Calculated properties

With rev-vdW-DF2, we obtain for the reaction Ti(CH3)* → Ti* + CH3* on Al-terminated Al3Ti(110) a Ti-C distance in the transition state (breaking bond) of 3.73 Å, a magnitude of the transition state's imaginary frequency (rigid slab) of 75 cm-1, a net Bader charge on the adsorbate in the transition state of -0.33 e and a zero-point correction to the forward barrier of -0.02 eV.
With rev-vdW-DF2, we obtain for the reaction TiCpN* → TiN* + (Cp)* on N/Ti-terminated TiN(100) a Ti-C distance in the transition state (breaking bond) of 3.13 Å, a magnitude of the transition state's imaginary frequency (rigid slab) of 89 cm-1, a net Bader charge on the adsorbate in the transition state of -0.59 e and a zero-point correction to the forward barrier of -0.07 eV.
Calculations on the reaction Ti(cyclo[CCHCHCHCH])(N(CH3)2)3* → Ti(N(CH3)2)3* + cyclo[CCHCHCHCH]* on Si-terminated TiSi(210) (axes b < c < a) with rev-vdW-DF2 yield a Ti-C distance in the transition state (breaking bond) of 3.54 Å, a magnitude of the transition state's imaginary frequency (rigid slab) of 36 cm-1, a net Bader charge on the adsorbate in the transition state of -1.06 e and a zero-point correction to the forward barrier of 0.02 eV.
Calculations on the surface reaction Ti(CH₃)Cl₃* + H* → TiCl₃* + CH₄* on the Si-terminated (111) surface of C54 TiSi₂ with rev-vdW-DF2 yield a Ti-C distance in the transition state (breaking bond) of 2.24 Å, a C-H distance in the transition state (forming bond) of 1.62 Å, a magnitude of the transition state's imaginary frequency (rigid slab) of 762 cm-1, a net Bader charge on the adsorbate in the transition state of -0.74 e and a zero-point correction to the forward barrier of -0.04 eV.